interface diffusion of W along the Ir(111)‖3C-SiC(111) coincidence interface (Si-terminated 3C-SiC), 4:3 surface unit cells, twist angle 30°, in-plane strain in SiC of 1.9% and 1.9%
functional: r2SCAN meta-GGA
remark: this method missed its lab check; an idealized interface
energy of the substitutional W above the most stable state of W there: 0.00 eV
energy of the pair of substitutional W and a vacancy on Ir sites above the most stable state of W there: 1.24 eV